{"formula": "a-SiO2 with a surface OH coverage of 4.1 per nm²", "case": "reaction O-H* + Ru(EtCp)2 → O-Ru(EtCp)* + EtCpH (Ru(EtCp)2 = bis(ethylcyclopentadienyl)ruthenium) at a full inhibitor layer of (dimethylamino)trimethylsilane (bound by SiMe3(NMe2) + H* → SiC3H9* + C2H7N; 2.8 per nm²), 1.45 nm² cell", "xc": "r²SCAN+rVV10", "remark": "not checked against measurements; a higher saddle may lie on the way; an unconfirmed saddle; one patch of a glass that a learned potential made; the slab has a lower form", "apparent barrier (transition state vs. separated reactants) [eV]": 3.48, "surface reaction barrier starting from the adsorbed state [eV]": 4.13}